[r2SCAN meta-GGA] NiPS in P21/c: C_abs/V of a small sphere in water (400–700 nm) = 16 μm²/μm³, C_abs/V of a small sphere in water (700–1350 nm) = 7.0 μm²/μm³
[r2SCAN meta-GGA] ordered Hf0.75Ti0.25P in P3m1: C_abs/V of a small sphere in water (400–700 nm) = 17 μm²/μm³, C_abs/V of a small sphere in water (700–1350 nm) = 5.3 μm²/μm³
[r2SCAN meta-GGA] NbRu2Cu in P4/mmm: C_abs/V of a small sphere in water (400–700 nm) = 7.1 μm²/μm³, C_abs/V of a small sphere in water (700–1350 nm) = 3.5 μm²/μm³
[r2SCAN meta-GGA] Nb5Mn3 in P4/mmm: C_abs/V of a small sphere in water (400–700 nm) = 8.3 μm²/μm³, C_abs/V of a small sphere in water (700–1350 nm) = 3.0 μm²/μm³
[r2SCAN meta-GGA] Sr2RhPd3In4 in P-4m2: C_abs/V of a small sphere in water (400–700 nm) = 32 μm²/μm³, C_abs/V of a small sphere in water (700–1350 nm) = 4.3 μm²/μm³
[r2SCAN meta-GGA] BaMgAlSi2 in I-4m2: C_abs/V of a small sphere in water (400–700 nm) = 10 μm²/μm³, C_abs/V of a small sphere in water (700–1350 nm) = 6.1 μm²/μm³
[r2SCAN meta-GGA] Heusler Ni2ZrAl: C_abs/V of a small sphere in water (400–700 nm) = 12 μm²/μm³, C_abs/V of a small sphere in water (700–1350 nm) = 10 μm²/μm³
[r2SCAN meta-GGA] CaY2Zn2 in P4/mbm: C_abs/V of a small sphere in water (400–700 nm) = 37 μm²/μm³, C_abs/V of a small sphere in water (700–1350 nm) = 5.9 μm²/μm³
[r2SCAN meta-GGA] TaVNi in Amm2: C_abs/V of a small sphere in water (400–700 nm) = 11 μm²/μm³, C_abs/V of a small sphere in water (700–1350 nm) = 3.4 μm²/μm³
[r2SCAN+rVV10] Y2ScSe4 in Imma: C_abs/V of a small sphere in water (400–700 nm) = 5.0 μm²/μm³, C_abs/V of a small sphere in water (700–1350 nm) = 17 μm²/μm³
[r2SCAN meta-GGA] MoCrNiRu in Pmmm: C_abs/V of a small sphere in water (400–700 nm) = 7.5 μm²/μm³, C_abs/V of a small sphere in water (700–1350 nm) = 2.5 μm²/μm³
[r2SCAN meta-GGA] Ca2PdCu in P21/m: C_abs/V of a small sphere in water (400–700 nm) = 31 μm²/μm³, C_abs/V of a small sphere in water (700–1350 nm) = 7.1 μm²/μm³
[r2SCAN meta-GGA] HfNbMo6 in Amm2: C_abs/V of a small sphere in water (400–700 nm) = 11 μm²/μm³, C_abs/V of a small sphere in water (700–1350 nm) = 3.6 μm²/μm³
[r2SCAN meta-GGA] Y2AuGa in Amm2: C_abs/V of a small sphere in water (400–700 nm) = 26 μm²/μm³, C_abs/V of a small sphere in water (700–1350 nm) = 6.0 μm²/μm³
[r2SCAN meta-GGA] Ti3CoBe8 in R3m: C_abs/V of a small sphere in water (400–700 nm) = 12 μm²/μm³, C_abs/V of a small sphere in water (700–1350 nm) = 3.9 μm²/μm³
[r2SCAN meta-GGA] Pd3Ag2Al in Cmmm: C_abs/V of a small sphere in water (400–700 nm) = 23 μm²/μm³, C_abs/V of a small sphere in water (700–1350 nm) = 4.7 μm²/μm³
[r2SCAN meta-GGA] YZr2Pd9 in P4/mmm: C_abs/V of a small sphere in water (400–700 nm) = 7.8 μm²/μm³, C_abs/V of a small sphere in water (700–1350 nm) = 1.3 μm²/μm³
[r2SCAN meta-GGA] Co2PtSb6 in P-31m: C_abs/V of a small sphere in water (400–700 nm) = 8.5 μm²/μm³, C_abs/V of a small sphere in water (700–1350 nm) = 3.3 μm²/μm³
[r2SCAN+rVV10] Ag4Cl5 in P-1: C_abs/V of a small sphere in water (400–700 nm) = 3.7 μm²/μm³, C_abs/V of a small sphere in water (700–1350 nm) = 15 μm²/μm³
[r2SCAN meta-GGA] Y3Ga8 in C2/m: C_abs/V of a small sphere in water (400–700 nm) = 10 μm²/μm³, C_abs/V of a small sphere in water (700–1350 nm) = 4.1 μm²/μm³
[r2SCAN meta-GGA] La8Zn2Sn in C2/m: C_abs/V of a small sphere in water (400–700 nm) = 17 μm²/μm³, C_abs/V of a small sphere in water (700–1350 nm) = 3.8 μm²/μm³
[r2SCAN+rVV10] BaAg2Bi2 in P4/nmm: C_abs/V of a small sphere in water (400–700 nm) = 14 μm²/μm³, C_abs/V of a small sphere in water (700–1350 nm) = 8.7 μm²/μm³
[r2SCAN meta-GGA] Y2Fe2Al in P4/mbm: C_abs/V of a small sphere in water (400–700 nm) = 17 μm²/μm³, C_abs/V of a small sphere in water (700–1350 nm) = 5.9 μm²/μm³
[r2SCAN meta-GGA] FeCoIrAl in F-43m: C_abs/V of a small sphere in water (400–700 nm) = 11 μm²/μm³, C_abs/V of a small sphere in water (700–1350 nm) = 6.9 μm²/μm³
[r2SCAN meta-GGA] Sr2AgSn in P4/mmm: C_abs/V of a small sphere in water (400–700 nm) = 31 μm²/μm³, C_abs/V of a small sphere in water (700–1350 nm) = 5.4 μm²/μm³
[r2SCAN meta-GGA] ScMgFe4 in F-43m: C_abs/V of a small sphere in water (400–700 nm) = 18 μm²/μm³, C_abs/V of a small sphere in water (700–1350 nm) = 4.7 μm²/μm³
[r2SCAN meta-GGA] NiAgZn4 in C2/m: C_abs/V of a small sphere in water (400–700 nm) = 16 μm²/μm³, C_abs/V of a small sphere in water (700–1350 nm) = 4.3 μm²/μm³
[r2SCAN meta-GGA] Sr2Au7Ge in P-4m2: C_abs/V of a small sphere in water (400–700 nm) = 29 μm²/μm³, C_abs/V of a small sphere in water (700–1350 nm) = 5.5 μm²/μm³
[r2SCAN meta-GGA] ScZr4In5 in P4/mmm: C_abs/V of a small sphere in water (400–700 nm) = 14 μm²/μm³, C_abs/V of a small sphere in water (700–1350 nm) = 6.9 μm²/μm³
[r2SCAN+rVV10] Sn2Te2Se in R-3m: C_abs/V of a small sphere in water (400–700 nm) = 12 μm²/μm³, C_abs/V of a small sphere in water (700–1350 nm) = 7.2 μm²/μm³
[r2SCAN meta-GGA] Sc2PdSi3 in Fmmm: C_abs/V of a small sphere in water (400–700 nm) = 13 μm²/μm³, C_abs/V of a small sphere in water (700–1350 nm) = 5.7 μm²/μm³
[r2SCAN meta-GGA] Ba5In5Si in P-6m2: C_abs/V of a small sphere in water (400–700 nm) = 17 μm²/μm³, C_abs/V of a small sphere in water (700–1350 nm) = 4.5 μm²/μm³